Simulation summary

GePd5Si (space group P4/mmm) by r²SCAN => average volume of palladium atoms by Bader partitioning 16.2 Å^3, average volume of germanium atoms by Bader partitioning 14.0 Å^3, average volume of silicon atoms by Bader partitioning 9.8 Å^3
Hf2Rh5P (hafnium rhodium phosphide) (space group Pbam) by r²SCAN => R(450 nm) 52 %, R(550 nm) 52 %, R(633 nm) 53 %, R(650 nm) 53 %
Mg6PdAu5 (space group Immm) by r²SCAN => ε1 at 633 nm -26, imaginary part of the dielectric function at 633 nm 15
intermetallic HfCu4Ag (space group F-43m) by r²SCAN => shear modulus G 73.3 GPa, Young's modulus 191 GPa, Poisson's ratio ν 0.30, calculated density 10.9 g/cm^3, hydrostatic bulk modulus 159 GPa, universal anisotropy index (5G_V/GR + KV/KR − 6) 0.05